Relaxed structures from a DFT study of these cases:
- interstitial P in TiAlN2 (I41/amd)
- a neutral Al vacancy in TiAlN2 (I41/amd); reconstructed, with one Ti atom moved from its own site to a site of Al
- P trapped at a vacancy of Al in TiAlN2 (I41/amd)
- a neutral N vacancy in TiAlN2 (I41/amd)
- P trapped at a vacancy of N in TiAlN2 (I41/amd)
- a neutral Ti vacancy in TiAlN2 (I41/amd); reconstructed, with one Al atom moved from its own site to a site of Ti
- P trapped at a vacancy of Ti in TiAlN2 (I41/amd)
- P migration by the interstitial mechanism in TiAlN2 (I41/amd); at rest P takes a site of N and pushes that atom out

They can include metastable forms, forms that only their symmetry keeps from distorting, and reference structures, such as a clean host or a free molecule. Many lattices were held, and may come from another functional. Learned potentials proposed many of the starting structures, and made any amorphous part.

A supercell (32 Al, 64 N, 1 P and 32 Ti atoms), relaxed in r2SCAN:
129
Lattice="-8.3154 -8.3154 0 8.3154 -8.3154 0 0 8.3154 8.3222" pbc="T T T"
N -2.072 -12.472 0.029
Al -6.241 -10.388 0
Al 6.233 -10.357 0.031
Ti -4.158 -8.321 0.002
Ti -0.001 -8.325 0.018
Ti 4.157 -8.308 0.002
Al -2.082 -6.272 0.03
Al 2.074 -6.241 0
Ti -4.176 -4.157 0.036
Ti 0 0.011 0.018
N 2.085 -12.472 0.07
N -6.238 -8.322 0.101
N -2.08 -8.318 0.104
N 2.078 -8.308 0.101
N 6.236 -8.312 0.104
Ti -0.011 -4.157 0.098
N 2.08 -4.157 0.119
N -2.093 -4.157 0.212
Al -2.154 -12.472 1.876
N -2.073 -10.379 1.943
N 6.242 -6.25 1.943
Ti 0.019 -14.564 2.046
N 0.187 -12.472 2.028
Ti 0.018 -10.381 2.046
N 2.099 -10.366 1.968
N -6.216 -6.263 1.968
N -2.081 -6.265 1.995
N 2.08 -6.235 1.98
Al -6.163 -4.157 2.031
N 2.08 -2.079 1.98
N -2.081 -2.049 1.995
Ti 4.165 -10.372 2.086
Al -6.226 -8.323 2.075
Al -2.084 -8.337 2.088
Al 2.09 -8.307 2.076
Al 6.231 -8.293 2.088
Ti -4.15 -6.257 2.086
Ti -0.005 -6.244 2.091
Ti 4.161 -6.234 2.088
Al -2.094 -4.157 2.115
Al 2.072 -4.157 2.077
Ti -0.005 -2.07 2.09
Ti 4.16 -2.08 2.088
N -4.156 -8.327 2.178
N 0.002 -8.311 2.171
N 4.159 -8.303 2.178
N -4.15 -4.157 2.191
N -0.002 -4.157 2.219
N 4.16 -4.157 2.182
N 0.002 -0.003 2.171
N 6.719 -4.157 3.591
Al 0.227 -12.472 3.908
N -6.163 -4.157 4.024
N -2.088 -8.36 4.07
Al -0.02 -8.316 4.143
N 2.083 -8.308 4.054
Ti 6.255 -6.138 4.141
Al -4.159 -4.157 4.148
N -2.079 -4.157 4.054
N 2.035 -4.157 4.057
Ti 6.255 -2.176 4.141
N -2.088 0.047 4.07
Al -0.021 0.002 4.143
N 2.083 -0.006 4.054
Ti 2.09 -10.354 4.154
N 0.036 -10.309 4.224
Al 4.176 -8.289 4.157
Ti 2.062 -6.272 4.162
Ti -2.084 -6.233 4.163
Al -0.002 -4.157 4.162
Al 3.953 -4.157 4.176
Ti -2.084 -2.081 4.163
Ti 2.062 -2.042 4.162
Al 4.175 -0.025 4.157
N 0.036 1.995 4.224
Ti 2.089 2.04 4.155
N -4.151 -6.253 4.26
N -0.01 -6.251 4.266
N 4.115 -6.272 4.265
N -4.15 -2.061 4.26
N -0.01 -2.063 4.266
N 4.115 -2.041 4.265
N 5.734 -4.157 4.533
N -0.005 -8.291 6.144
N -4.124 -4.157 6.117
N -0.016 -4.157 6.122
N -4.164 -0.004 6.143
N -0.005 -0.024 6.144
N 4.151 0.005 6.143
P -0.086 4.158 6.105
Al -0.004 -6.248 6.236
Ti -2.086 -4.157 6.216
N 4.024 -4.157 6.222
Al -4.156 -2.054 6.236
Al -0.003 -2.067 6.236
Al 4.132 -2.049 6.247
Ti -6.22 0.003 6.23
Ti 2.095 -0.001 6.23
Al -4.183 2.05 6.247
Al 4.159 2.055 6.236
Al 0.004 -10.226 6.251
N -2.085 -6.246 6.337
N 2.067 -6.242 6.346
Ti -6.134 -4.158 6.259
Ti 2.045 -4.157 6.261
N -6.205 -2.056 6.345
N -2.085 -2.068 6.337
N 2.067 -2.072 6.346
Ti -2.102 -0.009 6.254
Ti 6.214 0.009 6.253
Al 0.003 1.911 6.252
N 2.111 2.057 6.345
N 6.171 -2.041 6.383
N -2.145 2.042 6.383
Ti -2.302 4.16 6.48
N 0.002 -6.235 8.204
N -4.156 -2.08 8.216
N 0.002 -2.079 8.204
N 4.142 -2.067 8.239
N -4.174 2.069 8.239
N 4.159 2.082 8.216
Al -2.082 -6.252 8.302
Ti -4.178 -4.157 8.291
Ti 0.027 -4.157 8.296
Al -2.083 -2.063 8.302
Al 2.09 -2.057 8.317
Al -6.226 2.059 8.317
N -0.003 2.052 8.256
N -0.003 6.265 8.256

A supercell (32 Al, 64 N, 1 P and 32 Ti atoms), relaxed in r2SCAN:
129
Lattice="-8.3154 -8.3154 0 8.3154 -8.3154 0 0 8.3154 8.3222" pbc="T T T"
Ti -4.17 -8.317 0.012
Ti 4.171 -8.317 0.012
N 0.001 -6.269 0.011
Al -2.096 -6.243 0.025
Al 2.097 -6.243 0.025
Ti -4.161 -4.162 0.002
Ti 4.162 -4.162 0.003
Ti 0.001 0.005 0.015
N -2.081 -12.467 0.082
N 2.082 -12.467 0.082
Ti 0.001 -8.381 0.087
N -6.24 -8.315 0.102
N -2.084 -8.327 0.12
N 2.085 -8.327 0.12
N 6.241 -8.315 0.101
N -2.09 -4.16 0.126
N 2.091 -4.16 0.126
Ti 0 -4.14 0.107
Ti 0.001 -14.533 1.879
N 0 -12.399 2.027
N -2.087 -10.38 1.97
N 2.088 -10.38 1.97
Ti 0 -10.326 2.007
N -6.231 -6.226 1.951
N -2.093 -6.244 1.99
N 2.094 -6.244 1.99
N 6.232 -6.226 1.951
N -2.072 -2.069 1.978
N 2.073 -2.069 1.978
Al -2.106 -12.465 2.054
Al 2.107 -12.465 2.054
Al -2.109 -8.315 2.09
Al 2.11 -8.315 2.09
Ti 0 -6.251 2.119
Ti -4.155 -6.242 2.062
Ti 4.156 -6.242 2.062
Al -2.094 -4.156 2.089
Al 2.094 -4.155 2.088
Ti -4.141 -2.069 2.082
Ti 0.001 -2.06 2.07
Ti 4.142 -2.069 2.082
Al -2.068 0.019 2.092
Al 2.069 0.019 2.092
N -4.169 -8.311 2.182
N 0.001 -8.293 2.21
N 4.17 -8.311 2.182
N -4.144 -4.155 2.162
N 0 -4.154 2.215
N 4.144 -4.155 2.162
N 0.001 0.025 2.192
N 0 2.579 3.754
Al 0 -12.234 3.922
N -6.155 -4.109 4.021
N 6.156 -4.11 4.021
N -2.097 -8.309 4.061
N 2.097 -8.309 4.061
Al -4.157 -4.176 4.136
N -2.085 -4.161 4.051
N 2.086 -4.161 4.051
Al 4.158 -4.176 4.136
N -2.098 -0.021 4.072
N 2.099 -0.022 4.073
N 0 -10.324 4.217
Al -4.184 -8.292 4.155
Al 0 -8.314 4.156
Al 4.185 -8.292 4.155
N -4.196 -6.235 4.249
Ti -2.073 -6.236 4.161
Ti 2.073 -6.236 4.161
N 4.197 -6.235 4.249
Al 0 -4.146 4.161
Ti -6.184 -2.068 4.157
Ti -2.108 -2.088 4.16
Ti 2.11 -2.088 4.16
Ti 6.185 -2.068 4.156
Al 0.001 -0.175 4.183
Ti -1.987 2.097 4.213
Ti 1.988 2.097 4.213
N 0 -6.24 4.276
N -4.146 -2.069 4.26
N 0.001 -2.108 4.271
N 4.147 -2.069 4.26
N 0.001 1.596 4.686
N 0.001 -8.304 6.131
N -4.102 -4.159 6.128
N 0.001 -4.157 6.117
N 4.103 -4.159 6.127
N -4.16 -0.008 6.14
N 4.161 -0.008 6.14
P 0 4.082 6.126
Al 0.001 -6.246 6.218
Ti -6.092 -4.172 6.249
Ti -2.081 -4.163 6.229
Ti 2.082 -4.163 6.229
Al -4.148 -2.064 6.243
Al 4.149 -2.064 6.242
Ti -6.212 0.002 6.234
Ti 6.213 0.003 6.234
Al -4.162 2.049 6.237
Al 4.163 2.05 6.238
Al 0 -10.257 6.252
N -2.096 -6.242 6.331
N 2.097 -6.242 6.331
Ti 6.093 -4.171 6.25
N -6.199 -2.061 6.341
N -2.096 -2.092 6.348
Al 0.001 -2.1 6.26
N 2.097 -2.092 6.347
N 6.2 -2.061 6.341
N 0.001 -0.14 6.27
Ti -2.108 -0.024 6.255
Ti 2.109 -0.024 6.256
N -2.153 2.031 6.391
N 2.155 2.031 6.39
Al 0 1.835 6.482
N 0 -6.229 8.138
N -4.161 -2.081 8.223
N 0.001 -2.104 8.218
N 4.162 -2.081 8.223
N -4.176 2.076 8.228
N 4.176 2.076 8.228
N 0 6.252 8.243
Al -2.104 -6.236 8.294
Al 2.105 -6.235 8.294
Ti 0 -4.136 8.279
Al -6.231 -2.078 8.32
Al -2.11 -2.085 8.321
Al 2.111 -2.085 8.321
Al 6.232 -2.078 8.32

A supercell (32 Al, 64 N, 1 P and 32 Ti atoms), relaxed in r2SCAN:
129
Lattice="-8.3154 -8.3154 0 8.3154 -8.3154 0 0 8.3154 8.3222" pbc="T T T"
Al -2.071 -14.542 0.009
Ti 0.004 -12.465 0.01
Al 2.098 -10.384 0.003
Ti -4.155 -8.31 0.001
Ti -0.009 -8.338 0.022
Ti 4.167 -8.306 0.009
Ti 8.304 -8.316 0.004
Al 2.078 -6.251 0
Al -2.082 -6.231 0
Ti -4.177 -4.17 0.025
Al -2.09 -2.095 -0.001
N -2.067 -12.474 0.107
N 2.076 -12.471 0.106
N -6.242 -8.318 0.097
N -2.079 -8.318 0.107
N 2.079 -8.315 0.1
N 6.235 -8.306 0.11
N -2.116 -4.165 0.147
N 2.103 -4.173 0.148
Ti 0.001 -4.216 0.234
N -2.081 -10.383 1.964
Ti -0.007 -10.363 2.017
N 2.078 -10.388 1.978
N -6.232 -6.241 1.972
N -2.086 -6.243 1.982
N 2.09 -6.247 1.985
N 6.245 -6.23 2.001
N -2.082 -2.081 1.983
N 2.077 -2.086 1.975
N -0.003 -12.476 2.142
Ti -4.162 -10.39 2.079
Al -2.092 -8.31 2.078
Al 2.091 -8.31 2.078
Ti -4.151 -6.246 2.064
Ti -0.003 -6.233 2.094
Ti 4.155 -6.234 2.067
Al -6.197 -4.154 2.067
Al -2.123 -4.164 2.105
Al 2.12 -4.158 2.102
Al 6.202 -4.159 2.076
Ti -4.152 -2.067 2.092
Ti -0.007 -2.116 2.064
N 0 -0.057 2.109
Al -2.076 0.014 2.094
Al 2.083 -0.035 2.068
Ti 0.018 2.048 2.079
N -4.154 -8.318 2.165
N 0.001 -8.307 2.171
N 4.164 -8.31 2.182
N -4.165 -4.157 2.19
N 4.128 -4.156 2.151
N -0.001 -4.165 2.28
Al 0.168 -12.242 3.956
N 6.027 -4.068 3.996
N 2.146 -0.049 4.042
N 0.136 1.692 4.043
Al -4.151 -8.314 4.144
N -2.088 -8.307 4.055
Al -0.019 -8.289 4.126
N 2.085 -8.302 4.053
N -6.224 -4.158 4.057
N -2.086 -4.157 4.061
N 2.09 -4.168 4.07
Al 4.113 -4.179 4.144
Ti 6.171 -2.092 4.139
Al -0.024 -0.139 4.12
N -2.081 0.001 4.071
Ti 2.07 2.01 4.123
N -0.005 -10.328 4.214
Al 4.215 -8.259 4.153
Ti 2.067 -6.254 4.166
Ti -2.071 -6.224 4.165
Al -4.161 -4.179 4.154
Al 0.007 -4.155 4.189
Ti -2.106 -2.104 4.153
Ti 2.108 -2.075 4.174
Ti -6.17 -2.02 4.18
N -4.152 -6.243 4.257
N 0.002 -6.237 4.274
N 4.181 -6.238 4.25
N -4.143 -2.077 4.264
N 0.001 -2.095 4.266
N 4.134 -2.05 4.26
Ti -1.935 2.197 4.252
N -0.543 3.355 5.287
N -0.005 -8.249 6.125
N -4.072 -4.171 6.122
N 0.005 -4.16 6.143
N -4.155 -0.003 6.135
N 4.145 0.016 6.141
Al -0.096 -10.109 6.19
Al 4.134 -6.252 6.241
Al 0.005 -6.234 6.242
Ti -2.071 -4.167 6.245
Ti 2.065 -4.152 6.248
Ti 6.111 -4.169 6.208
N 4.103 -4.135 6.159
Al -0.01 -2.082 6.247
Al 4.149 -2.065 6.248
Al -4.119 -2.034 6.248
N 0.009 -0.058 6.154
Ti -6.199 -0.002 6.223
Ti 2.117 -0.04 6.221
Al 0.102 1.851 6.213
Al 4.161 2.061 6.234
N 2.086 -6.233 6.342
Ti -6.036 -4.111 6.326
N -2.076 -2.069 6.343
N 6.162 -2.016 6.334
Ti -2.102 0.016 6.253
Ti 6.182 0.043 6.254
N 2.086 2.078 6.33
N -2.081 -6.232 6.351
N 2.081 -2.086 6.352
N -6.145 -2.04 6.353
N -2.227 2.02 6.398
P 0.055 4.38 6.391
N 0.002 -6.244 8.216
N -4.14 -2.075 8.228
N 0.001 -2.082 8.209
N 4.15 -2.077 8.231
N -0.003 2.045 8.221
N -4.195 2.075 8.239
N 4.165 2.079 8.219
N -0.004 6.259 8.248
Ti -4.148 -4.159 8.318
Al -6.241 -2.067 8.319
Al -2.094 -2.08 8.32
Al -6.239 2.063 8.318

A supercell (32 Al, 64 N, 1 P and 32 Ti atoms), relaxed in r2SCAN:
129
Lattice="-8.3154 -8.3154 0 8.3154 -8.3154 0 0 8.3154 8.3222" pbc="T T T"
N -2.062 -12.472 0.034
Ti 4.144 -12.472 0.007
Al 2.088 -10.38 0.002
Ti -4.153 -8.312 0
Ti 0.007 -8.328 0.023
Ti 4.162 -8.317 0
Al -2.068 -6.27 0.029
Al -6.226 -6.249 0.002
Al -2.068 -2.044 0.029
Ti 0.007 0.015 0.023
N 2.074 -12.472 0.104
N -6.233 -8.308 0.105
N -2.072 -8.315 0.106
N 2.082 -8.321 0.106
N 6.243 -8.314 0.106
N 2.088 -4.157 0.118
N -2.08 -4.157 0.188
Ti 0.02 -4.157 0.188
Al -2.062 -12.472 1.887
N -2.079 -10.381 1.946
N 6.237 -6.248 1.946
N 2.088 -10.394 1.978
N -2.075 -6.258 1.996
N 2.072 -6.257 1.982
N -6.227 -6.235 1.978
N -2.076 -2.056 1.996
N 2.072 -2.057 1.982
N -0.006 -12.472 2.144
Ti 0.003 -10.385 2.08
Ti 4.169 -10.376 2.083
Al -6.227 -8.318 2.08
Al -2.08 -8.335 2.09
Al 2.088 -8.31 2.08
Al 6.235 -8.294 2.09
Ti -4.146 -6.253 2.084
Ti 0 -6.246 2.101
Ti 4.147 -6.227 2.063
Al -6.17 -4.157 2.053
Al -2.102 -4.157 2.114
Al 2.073 -4.157 2.082
N 4.022 -4.157 2.083
Ti 0 -2.067 2.101
Ti 4.147 -2.087 2.063
Ti 0.003 2.071 2.077
N -4.152 -8.322 2.179
N 0.005 -8.318 2.178
N 4.163 -8.307 2.179
N -4.141 -4.157 2.184
N 0.005 0.005 2.178
N 0.005 -4.157 2.254
N 5.764 -4.156 3.629
Al -8.074 -4.164 4.012
N -6.16 -4.157 4.028
N -2.071 -8.357 4.069
N 2.095 -8.307 4.058
Ti 6.242 -6.136 4.136
Al -4.138 -4.156 4.142
N -2.073 -4.157 4.058
N 2.045 -4.157 4.066
Al 3.985 -4.156 4.129
Ti 6.245 -2.178 4.136
N -2.071 0.044 4.069
N 2.095 -0.006 4.058
N 0.049 -10.306 4.242
Ti 2.105 -10.348 4.163
Al -4.129 -8.344 4.153
Al -0.011 -8.314 4.152
Al 4.186 -8.286 4.153
Ti 2.077 -6.264 4.166
Ti -2.073 -6.234 4.166
Al 0.014 -4.157 4.184
Ti -2.073 -2.08 4.166
Ti 2.076 -2.049 4.166
Al -0.011 0.002 4.152
N 0.05 1.995 4.24
Ti 2.108 2.033 4.163
N -4.138 -6.253 4.26
N 0.002 -6.252 4.277
N 4.133 -6.257 4.256
N -4.138 -2.061 4.259
N 0.002 -2.061 4.277
N 4.133 -2.056 4.256
N 6.781 -4.158 4.564
N -4.085 -4.157 6.113
N 0.011 -4.157 6.139
N 4.117 -4.157 6.121
N -4.15 0.006 6.138
N 4.166 -0.004 6.138
Al 0.004 -10.22 6.248
N 0.007 -8.286 6.153
Al 0.01 -6.242 6.243
Ti -2.069 -4.157 6.224
Al 0.01 -2.071 6.243
Al 4.158 -2.065 6.238
Al -4.138 -2.044 6.237
Ti -6.203 0.011 6.236
N 0.007 -0.027 6.153
Ti 2.113 -0.009 6.236
Al 0.005 1.907 6.248
Al 4.177 2.046 6.238
Al -4.157 2.066 6.238
N -2.073 -6.247 6.341
N 2.088 -6.234 6.35
Ti -6.062 -4.156 6.268
Ti 2.091 -4.157 6.263
N -6.179 -2.05 6.348
N -2.073 -2.067 6.341
N 2.088 -2.079 6.35
Ti -2.1 -0.007 6.253
Ti 6.215 0.009 6.253
N 2.136 2.052 6.348
P 0.039 4.158 6.265
N 6.201 -2.046 6.375
N -2.114 2.048 6.375
Ti -2.209 4.159 6.457
N 0.008 -6.235 8.215
N -4.146 -2.076 8.214
N 0.008 -2.079 8.216
N 4.153 -2.075 8.231
N -4.162 2.077 8.231
N 4.169 2.078 8.214
Al -2.076 -6.253 8.306
Ti -4.167 -4.157 8.299
Ti 0.026 -4.157 8.306
Al -6.242 -2.067 8.321
Al -2.075 -2.06 8.306
N 0.008 2.047 8.269
Al 2.074 2.069 8.321
N 0.008 6.271 8.27

A supercell (32 Al, 64 N, 1 P and 32 Ti atoms), relaxed in r2SCAN:
129
Lattice="-8.3154 -8.3154 0 8.3154 -8.3154 0 0 8.3154 8.3222" pbc="T T T"
Ti 0.003 -8.297 0.012
Al -2.089 -6.239 0.003
Al 2.088 -6.23 0.007
Al 6.226 -6.229 0.003
Ti -4.153 -4.157 0.012
Ti 4.155 -4.158 0.026
Al -2.073 -2.081 0.01
Ti 0.002 0.007 0.021
N -2.083 -12.475 0.099
N 2.09 -12.475 0.1
N -6.239 -8.322 0.101
N -2.076 -8.305 0.101
N 2.074 -8.308 0.105
N 6.236 -8.312 0.104
N -0.005 -2.066 0.091
N -2.104 -4.178 0.173
N 2.119 -4.189 0.188
Ti -0.015 -4.295 0.39
N -2.078 -10.384 1.949
Ti -0.012 -10.36 2.036
N 2.078 -10.386 1.972
N -6.239 -6.246 1.962
N -2.087 -6.241 1.997
N 2.087 -6.25 2.002
N 6.24 -6.245 1.969
N -2.091 -2.079 2
N 2.088 -2.082 1.999
Ti 0.008 2.038 2.048
N 0.001 -12.468 2.108
Al 2.097 -12.463 2.062
Ti -4.149 -10.392 2.079
Ti 4.16 -10.389 2.07
Al -2.103 -8.29 2.07
Al 2.102 -8.319 2.078
Al 6.22 -8.324 2.077
Ti 0.006 -6.251 2.114
Ti -4.165 -6.236 2.072
Ti 4.155 -6.24 2.079
Al -2.148 -4.16 2.134
Al 6.222 -4.175 2.057
Al 2.148 -4.149 2.136
Ti -0.004 -2.076 2.144
Al 2.095 -0.025 2.072
N -4.159 -8.314 2.173
N -0.003 -8.313 2.159
N 4.155 -8.316 2.181
N -4.165 -4.155 2.184
N 4.171 -4.159 2.191
N 0 -0.032 2.158
N 0.004 -4.142 2.344
Al -0.005 -12.412 3.956
N -2.091 -8.298 4.048
N -6.217 -4.153 4.02
N 6.222 -4.153 4.018
Ti -2.147 -10.385 4.078
N -0.015 -10.352 4.148
Al -4.177 -8.299 4.146
N 2.075 -8.306 4.06
Al 0.016 -8.203 4.085
N 2.114 -4.159 4.087
N -2.107 -4.149 4.082
N -2.099 -0.02 4.052
Al 0.003 -0.048 4.144
N 2.098 -0.017 4.051
N -0.001 1.88 4.136
Ti -2.056 2.056 4.149
Ti 2.06 2.058 4.132
Ti -2.101 -6.223 4.178
Ti 2.103 -6.228 4.171
Al -4.168 -4.155 4.158
Al 0.004 -4.159 4.222
Al 4.179 -4.169 4.169
Ti -6.218 -2.071 4.195
N -4.155 -2.072 4.25
Ti -2.09 -2.078 4.174
Ti 2.097 -2.081 4.184
Al -4.147 0.003 4.156
N -4.17 -6.23 4.256
N 0.001 -6.216 4.277
N 4.172 -6.237 4.261
N 0.004 -2.072 4.299
N 4.143 -2.069 4.257
N 0.008 3.689 5.661
Al -0.32 -9.925 5.92
N -0.011 -8.185 6.117
N -4.149 -4.158 6.148
N 0.007 -4.156 6.147
N 4.184 -4.151 6.149
N -4.138 0.028 6.134
N 0 -0.029 6.147
N 4.124 0.032 6.13
Al 0.02 -6.223 6.241
Ti -6.199 -4.184 6.176
Ti -2.069 -4.162 6.245
Al -4.124 -2.081 6.25
Al 4.158 -2.08 6.245
Ti -6.178 -0.029 6.246
Ti -2.105 0.01 6.237
Ti 2.105 -0.006 6.244
Al 0.014 1.928 6.191
Al -4.146 2.087 6.242
Al 4.125 2.104 6.243
Ti -2.045 4.126 6.207
N 2.098 -6.233 6.344
Ti 2.084 -4.151 6.253
N -2.083 -2.073 6.348
Al -0.002 -2.06 6.255
N -6.065 -2.027 6.335
N 6.118 -1.98 6.321
Ti 6.115 0.099 6.256
N -2.093 2.06 6.342
N 2.102 2.052 6.339
N -2.102 -6.204 6.352
N 2.09 -2.078 6.354
P 0.079 4.883 6.766
N 0.001 -6.24 8.204
N -4.139 -2.079 8.238
N 0.004 -2.077 8.21
N 4.155 -2.075 8.228
N -4.157 2.077 8.222
N 0.001 2.065 8.23
N 4.158 2.081 8.227
Ti 0.006 -4.169 8.303
Al -2.082 -2.074 8.316
Al 2.083 -2.074 8.321
Ti -4.156 -0.002 8.311
Ti 4.151 0.007 8.316
Al -6.222 2.072 8.312
Al 2.073 6.218 8.316

A supercell (32 Al, 64 N, 1 P and 32 Ti atoms), relaxed in r2SCAN:
129
Lattice="-8.3154 -8.3154 0 8.3154 -8.3154 0 0 8.3154 8.3222" pbc="T T T"
Al -2.076 -14.463 0.02
Ti 0.024 -12.487 0.008
Al -2.072 -10.4 0.007
Ti -0.015 -8.308 0.022
Ti 8.285 -8.265 0.019
Al -2.078 -6.268 0.018
Al -6.239 -6.249 0.001
Ti -4.176 -4.203 0.003
Ti 4.148 -4.151 0.003
N -2.07 -12.462 0.11
N 2.083 -12.478 0.101
N -6.239 -8.304 0.1
N -2.076 -8.314 0.116
N 2.063 -8.315 0.087
N 2.122 -4.187 0.108
N 6.332 -8.032 0.183
N -2.026 -4.301 0.158
Al -1.477 -2.596 0.55
N -2.08 -10.392 1.975
N 2.099 -10.395 1.955
N -2.077 -6.283 2.006
N 2.088 -6.253 1.976
N -6.235 -6.224 1.976
N 6.242 -6.179 2.024
N 2.121 -2.086 1.966
Ti 0.007 -14.531 2.079
Al -2.073 -12.46 2.092
Al 2.082 -12.469 2.077
Ti -4.168 -10.398 2.064
Ti 0.013 -10.391 2.099
Al -6.227 -8.285 2.071
Al -2.089 -8.322 2.083
Al 2.091 -8.321 2.075
Ti 0.02 -6.267 2.08
Ti -4.177 -6.244 2.075
Ti 4.166 -6.227 2.086
Al 2.091 -4.187 2.087
Ti -4.156 -2.082 2.078
Al -2.068 0.02 2.101
N 0.009 -12.457 2.195
N -4.171 -8.317 2.174
N 0.012 -8.331 2.195
N 4.17 -8.312 2.172
Al -2.111 -4.324 2.194
N -4.138 -4.164 2.189
N 0.006 -4.164 2.19
N 4.155 -4.155 2.183
N -2.044 -2.08 2.171
N 0.018 0.008 2.205
Ti 0.135 -2.049 2.266
N -2.09 -8.321 4.044
N 2.061 0.009 4.044
Ti -2.086 -10.382 4.136
Ti 2.08 -10.388 4.138
Al -4.187 -8.305 4.134
N 2.083 -8.324 4.053
N -2.074 -4.178 4.099
N 2.068 -4.169 4.056
Al 4.145 -4.179 4.141
N -6.231 -4.148 4.052
N 6.231 -4.146 4.065
Ti 2.019 -2.072 4.104
N -2.075 0.009 4.072
Al 0.001 -8.323 4.17
Ti -2.09 -6.266 4.196
Ti 2.079 -6.256 4.161
Ti -6.24 -6.228 4.157
Ti 6.234 -6.221 4.174
Al -8.311 -4.15 4.167
Al -4.171 -4.151 4.167
Al 0.003 -4.202 4.175
Ti -2.065 -2.078 4.203
N 4.129 -2.079 4.195
Al -4.145 -0.003 4.154
Al -0.014 0.044 4.176
N -0.009 -10.391 4.286
N -0.004 -6.259 4.275
N -4.165 -6.224 4.253
N 4.159 -6.241 4.263
N -4.15 -2.077 4.258
N -0.023 -2.084 4.323
N -0.006 2.093 4.27
N -4.152 -4.156 6.136
N -0.011 -4.175 6.144
N 4.135 -4.167 6.118
Al 3.91 -2.173 6.057
N -4.161 0.004 6.129
N -0.007 0.011 6.143
N 4.085 0.05 6.077
N -0.006 4.17 6.139
N -0.016 -8.335 6.156
Ti -2.126 -8.233 6.21
Al -4.177 -6.206 6.227
Al 0.001 -6.243 6.249
Al 4.15 -6.239 6.235
Ti 2.044 -4.206 6.248
Ti -2.076 -4.147 6.247
Al -8.232 -2.07 6.246
Al -4.162 -2.083 6.241
N 6.099 -2.101 6.194
Ti -6.21 0.008 6.23
Ti 2.064 0.031 6.208
Al 0 2.053 6.23
Ti -2.083 4.117 6.238
Ti 2.087 4.148 6.248
N -2.082 -6.2 6.347
N 2.079 -6.248 6.341
N -6.211 -2.081 6.33
Al -0.007 -2.073 6.255
N 2.005 -2.087 6.304
Ti -2.097 0.003 6.259
N 2.072 2.087 6.336
N -2.086 -2.076 6.369
N -2.081 2.075 6.355
P 5.53 -1.557 7.696
N 3.976 -2.126 8.088
N 0.044 -6.209 8.22
N -4.156 -2.073 8.214
N -0.006 -2.083 8.225
N 0.026 2.028 8.212
N -4.16 2.07 8.215
N 4.149 2.124 8.214
N 0.152 6.204 8.221
Al -6.211 -2.059 8.319
Al 2.015 -2.056 8.297
Ti -4.151 0.006 8.306
Ti 4.145 0.1 8.304
Al 2.111 2.043 8.32
Ti 0.143 4 8.268
